Simulation summary

Mg1 Se8 Zn7 in F-43m, Hf dopant on a Mg site, atomically ordered alloy; HSE06; ZPL for capture of a valence-band hole (initial charge state +1): 1.82 eV; reorganisation energy λ for hole capture by a centre of charge +1: 0.30 eV; average vibrational quantum for hole capture by a center of charge +1: 25 meV; lower bound on the Huang–Rhys factor S for hole capture in charge state +1: 11.9; classical activation barrier to radiationless hole capture at a centre of charge +1: 1.91 eV; vertical emission energy for radiative hole capture by the +1 state: 1.52 eV
Mg1 Se2 Zn1 in P-4m2, Ni dopant on a Mg site, atomically ordered alloy; r2SCAN+rVV10 with HSE06 band edges (remark: this method missed its lab check on levels); ZPL for capture of a valence-band hole (initial charge state -1): 2.28 eV; reorganisation energy λ for hole capture by a centre of charge -1: 0.23 eV; average vibrational quantum for hole capture by a center of charge -1: 25 meV; lower bound on the Huang–Rhys factor S for hole capture in charge state -1: 9.3; classical activation barrier to radiationless hole capture at a centre of charge -1: 4.47 eV; PL band width W(300 K) for hole capture by the -1 state: 0.27 eV